{"compound": "Y2MoO3(SeO3)3", "space_group": "P-1", "system": "Y vacancy, site 2i at 0.27 0.36 0.49", "method": "r2SCAN with HSE06 band edges", "remark": "further charges may be stable", "ε(1+/1-) − Ev [eV]": 0.95, "Ec − ε(1+/1-) [eV]": 3.23, "ε(1-/2-) − Ev [eV]": 1.72, "Ec − ε(1-/2-) [eV]": 2.46, "ε(2-/3-) − Ev [eV]": 1.92, "Ec − ε(2-/3-) [eV]": 2.27}
{"compound": "YSc3Se6", "space_group": "P21/m, No. 11", "system": "H_i", "method": "r2SCAN with HSE06 band edges", "ε(1+/0) − Ev [eV]": 1.14, "Ec − ε(1+/0) [eV]": 0.03}
{"compound": "β-trisilicon tetranitride", "space_group": "P63/m, No. 176", "system": "C_Si-B_Si complex", "method": "r²SCAN", "ε(1+/0) − Ev [eV]": 0.03, "ε(0/1-) − Ev [eV]": 0.93, "ε(1-/2-) − Ev [eV]": 3.67, "ε(2-/3-) − Ev [eV]": 4.23}
{"compound": "CaIn2P2", "space_group": "P63/mmc, No. 194", "system": "V_P", "method": "r2SCAN with HSE06 band edges", "ε(2-/3-) − Ev [eV]": 1.05, "Ec − ε(2-/3-) [eV]": 0.07}